Ag3Ga3SiSe8 [P-4], electrons / HSE06 with spin–orbit coupling / Seebeck coefficient (1e+18 cm⁻³ doping, 600 K): -358 μV/K / Seebeck coefficient (1e+19 cm⁻³ doping, 600 K): -174 μV/K / Seebeck coefficient (1e+20 cm⁻³ doping, 600 K): -54 μV/K
LiNbO3-type zinc metagermanate [R3c], free holes / r2SCAN with spin–orbit coupling / Seebeck coefficient (1e+18 cm⁻³ doping, 600 K): 800 μV/K / Seebeck coefficient (1e+19 cm⁻³ doping, 600 K): 601 μV/K / Seebeck coefficient (1e+20 cm⁻³ doping, 600 K): 403 μV/K / Seebeck coefficient (1e+21 cm⁻³ doping, 600 K): 208 μV/K
Sr3In2P4 [Pnnm], holes / HSE06 with spin–orbit coupling / Seebeck coefficient (1e+18 cm⁻³ doping, 600 K): 575 μV/K / Seebeck coefficient (1e+19 cm⁻³ doping, 600 K): 379 μV/K / Seebeck coefficient (1e+20 cm⁻³ doping, 600 K): 197 μV/K / Seebeck coefficient (1e+21 cm⁻³ doping, 600 K): 76 μV/K
TmNiSb [F-43m], free holes / r2SCAN with spin–orbit coupling (remark: The undoped crystal's own electrons and holes change the coefficient by 10 μV/K or more up to 10¹⁹ per cm³ at 600 K and up to 10²⁰ at 900 K, and the second set's often at heavier doping and lower temperature too. Those values hang on the gap, and on giving electrons and holes the same relaxation time. In the DFT code and without spin-orbit coupling, HSE06 gives these bands a gap of 0.41 eV) / Seebeck coefficient (1e+18 cm⁻³ doping, 600 K): 111 μV/K / Seebeck coefficient (1e+19 cm⁻³ doping, 600 K): 297 μV/K / Seebeck coefficient (1e+20 cm⁻³ doping, 600 K): 190 μV/K / Seebeck coefficient (1e+21 cm⁻³ doping, 600 K): 61 μV/K
ordered Sr0.25Ca0.75Te [Cmmm], free holes / r2SCAN with spin–orbit coupling / Seebeck coefficient (1e+18 cm⁻³ doping, 600 K): 544 μV/K / Seebeck coefficient (1e+19 cm⁻³ doping, 600 K): 348 μV/K / Seebeck coefficient (1e+20 cm⁻³ doping, 600 K): 165 μV/K / Seebeck coefficient (1e+21 cm⁻³ doping, 600 K): 51 μV/K
AgAlGeO4 [I-4], free holes / HSE06 with spin–orbit coupling / Seebeck coefficient (1e+18 cm⁻³ doping, 600 K): 826 μV/K / Seebeck coefficient (1e+19 cm⁻³ doping, 600 K): 628 μV/K / Seebeck coefficient (1e+20 cm⁻³ doping, 600 K): 429 μV/K / Seebeck coefficient (1e+21 cm⁻³ doping, 600 K): 230 μV/K
HfZrO4 [P-4m2], electrons / r2SCAN with spin–orbit coupling / Seebeck coefficient (1e+18 cm⁻³ doping, 600 K): -643 μV/K / Seebeck coefficient (1e+19 cm⁻³ doping, 600 K): -446 μV/K / Seebeck coefficient (1e+20 cm⁻³ doping, 600 K): -263 μV/K / Seebeck coefficient (1e+21 cm⁻³ doping, 600 K): -144 μV/K
InSbSe [Pm], holes / HSE06 with spin–orbit coupling / Seebeck coefficient (1e+18 cm⁻³ doping, 600 K): 563 μV/K / Seebeck coefficient (1e+19 cm⁻³ doping, 600 K): 366 μV/K / Seebeck coefficient (1e+20 cm⁻³ doping, 600 K): 178 μV/K / Seebeck coefficient (1e+21 cm⁻³ doping, 600 K): 46 μV/K